{"formula": "Be3Pd2Sc", "sg": "No. 191", "xc": "linear response in PBEsol", "dimensionless e-ph coupling constant": 0.82}
{"formula": "B2Re5SiW2", "sg": "No. 127", "xc": "r2SCAN meta-GGA", "magnetic moment [μB per atom]": 0.0}
{"formula": "Cd4GeI4", "sg": "I-4", "xc": "r2SCAN+rVV10", "crystal density [g/cc]": 5.06, "decomposition energy (negative if stable) [meV/atom]": 103, "crystal binding energy relative to isolated atoms [eV/atom]": 2.06}
{"formula": "In2S3", "sg": "No. 167", "xc": "HSE06 hybrid DFT", "magnetic moment [μB per atom]": 0.0}
{"formula": "K2LuS4Sc", "sg": "No. 10", "xc": "HSE06 hybrid DFT", "magnetic moment [μB per atom]": 0.0}
{"formula": "LaAcC4", "sg": "C2/m", "xc": "r2SCAN meta-GGA", "E_f [eV/atom]": -0.3}
{"formula": "La6ThY", "sg": "No. 156", "xc": "DFT (PBEsol)", "ξ0 (clean limit) [nm]": 17, "λep⟨(ħω)²⟩ [meV²]": 88, "superconducting gap variation over the Fermi surface [%]": 25, "defect-free London length λL [nm]": 91, "ωln [meV]": 7.1}
{"formula": "AlF6Lu", "sg": "No. 14", "xc": "r2SCAN meta-GGA", "crystal density [g/cc]": 4.56, "decomposition energy (negative if stable) [meV/atom]": 29, "crystal binding energy relative to isolated atoms [eV/atom]": 5.75}
{"formula": "BiClI2", "sg": "No. 12", "xc": "r2SCAN+D4", "energy of exfoliation [meV Å⁻²]": 9.3}
{"formula": "rock-salt BrTl", "sg": "No. 225", "xc": "r2SCAN+rVV10", "lowest zone-center optical phonon frequency [cm⁻¹]": 64, "maximum zone-center phonon frequency with LO-TO splitting [cm⁻¹]": 115, "mean wavenumber of the polar vibrational modes [cm⁻¹]": 64}
{"formula": "Ba2LaP2", "sg": "No. 164", "xc": "DFT (PBE)", "atomic volume [Å^3/atom]": 40}
{"formula": "NiTe", "sg": "No. 166", "xc": "DFT (PBEsol)", "phonon-limited temperature coefficient of resistivity α (300 K) [% per K]": 0.35}
{"formula": "BaIrGeH", "sg": "P3m1", "xc": "r2SCAN meta-GGA", "E_f [eV/atom]": -0.5}
{"formula": "AsCuISc", "sg": "No. 164", "xc": "r2SCAN meta-GGA", "remark": "without LO-TO splitting", "maximum zone-center phonon frequency (no LO-TO splitting) [cm⁻¹]": 277}
{"formula": "AuRb", "sg": "No. 137", "xc": "r2SCAN meta-GGA", "E_f [eV/atom]": -0.3}
{"formula": "Li2O2", "sg": "No. 15", "xc": "r2SCAN meta-GGA", "magnetic moment [μB per atom]": 0.0}